First-principles data

Calculations on Ni2AuCuSn4 (space group P-31m) with r²SCAN+rVV10 yield an E_f of -0.2 eV atom⁻¹.
With r2SCAN, we obtain for CdPbAs2 (space group Ama2) an E_f of -0.1 eV atom⁻¹.
Calculations on Sn2Te5 (space group C2/m) with LAK (remark: doubtful: it includes the strain energy of another functional's geometry) yield an E_f of 0.0 eV atom⁻¹.
Calculations on MgAu2SnSe4 (space group I-4) with PBEsol yield an E_f of -0.3 eV atom⁻¹.